First-principles data

compound; space group; case; functional; remark; result
hcp titanium; -; uniaxial strain ε = +4.5% along [11-20]; r2SCAN; -; "near-Fermi-level density of states (DOS, window half-width ≈ 0.2 eV) 1.004 states/eV per atom; mean Fermi velocity ⟨vF⟩ 3.030 10⁵ m/s"
Hf2NbTa2C5; Imm2; +0.75% shear strain between [100] and [001]; PET-OMAD-S (machine-learned potential); -; "strain energy Es 0.488 meV/atom; shear stress component 1.824 GPa"
Ir5Co3Al8; #38; +2% (100) biaxial strain, out-of-plane dimension fixed; LDA; -; "average distance from each atom to its closest neighbor 2.532 Å; min. Co–1NN distance 2.474 Å; longest center-to-vertex distance in the Co coordination polyhedron 3.003 Å"
Zn5S2SeTe2; #20; -; MACE-MPA-0 (machine-learned potential); -; bulk elastic modulus 52 GPa
BiGaN2; #166; -; revPBE; -; formation enthalpy 0.6 eV/atom
ScGaZnO4; #160; uniaxial strain ε = -1.5% along [11-20]; PBE; -; CBM effective mass 0.33 m_e
CTi3O8; #160; -; HSEsol; -; computed band-gap energy 4.4 eV
GaAlAsSb; #156; +1.8% shear, axes [1-100] and [0001]; PET-OMAD-S (machine-learned potential); -; "strain energy Es 0.689 meV/atom; shear stress component 0.469 GPa"
ZnBa2Ca2Pd3O8; P4/mmm; -; PBE; doubtful: it includes the strain energy of another functional's geometry; formation enthalpy -1.6 eV/atom
Ga4SbP3As2; #8; -; PBEsol; -; computed lowest direct band-gap energy E_dir 0.541 eV
Sr6Mn2Rh3O15; #155; -; PBE+U; -; magnetic moment per atom 0.0 μB/atom
ZrWSe2Te2; #10; -; rVV10; doubtful: it includes the strain energy of another functional's geometry; formation enthalpy -0.4 eV/atom